MgZnSe2 (Pmn21)
functional: vdW-DF-cx
ΔHf: -0.95 eV atom⁻¹

Al2PAs (P-6m2), S substituting for As, 1 in 9
functional: HSE06
remark: doubtful
D(E) averaged from about 0.4 eV below to about 0.4 eV above EF: 0.067 states/eV per atom